Simulation summary

We ran sX-LDA on β-Ni2P2O7 (remark: not the ground state) and found that its maximum local spin moment is 1.850 μB.
Experiment gives NaMnBi (P4/nmm) an ordered moment of 4.58 μB (PbFCl type, for Mn, extrapolated to 0 K). When NaMnBi (P4/nmm) is calculated with r2SCAN, the maximum local spin moment is 4.376 μB.
When ZrTi2VS8 (P-1) is calculated with HISS, the maximum local spin moment is 1.207 μB.
When CmCdO2 (P4/mmm) is calculated with LDA+U+SOC, the maximum local spin moment is 6.439 μB and the maximum absolute site-resolved orbital moment m_orb is 0.104 μB.
When Na2H4NiSe2O10 (P-1) is calculated with r2SCAN, the maximum local spin moment is 1.710 μB.
We ran LDA on HoOH (F-43m) and found that its maximum local spin moment is 3.963 μB.
When cryolite-type Na3NiF6 is calculated with r2SCAN, the maximum local spin moment is 0.865 μB.
When Re substituting for Sr in Sr2SnO4 (P42/ncm) (1 in 8) is calculated with HSE06 (remark: doubtful: differences from other cells or methods may come from unequal k-meshes, smearings or other settings), the maximum local spin moment is 1.722 μB.